Simulation summary

cubic V$_{3}$Ni (Pm$\bar{3}$n, cubic), uniaxially strained by -3% along [111] by SG4 -> density of states within about 0.2 eV of the Fermi energy 1.446 states/eV per atom, strain energy 8.001 meV atom⁻¹, tension-positive uniaxial stress -6.880 GPa
rhombohedral LaCa$_{6}$ (R$\bar{3}$, rhombohedral) by HSE -> density of states within about 0.2 eV of the Fermi energy 1.209 states/eV per atom
cubic W$_{6}$SnPb (Pm$\bar{3}$, cubic) by WC -> density of states within about 0.2 eV of the Fermi energy 0.542 states/eV per atom
CoPtTi2Si4 (Pm), on the lattice of CoPtNi2Si4 by r²SCAN -> density of states within about 0.2 eV of the Fermi energy 0.550 states/eV per atom